Calculated properties

| Crystal | Symmetry | Case | Theory | Result |
|---|---|---|---|---|
| CdZnS₂ | P3m1 | -2.4% uniaxial strain along [0001] | GGA-PBE | computed smallest direct gap 1.411 eV |
| MgScSe₂I | I4̄m2 | - | PET-OMAD-S (machine-learned potential) | lowest ω_opt(Γ) (< 0 if imaginary) 35.08 cm-1 |
| Ag₂Co₃TaO₈ | C2/m | - | PBE+U | a-axis length 10.27 Å; lattice parameter b 6.483 Å; unit-cell parameter c 6.241 Å; lattice parameter β (conventional cell) 124.3 degrees |
| WCoNi₂ | F4̄3m | on the lattice of FeCoNi2 | GGA-PBEsol | average nearest-neighbor distance 2.410 Å; average nearest-neighbor distance at the 8-coordinate W site 2.410 Å |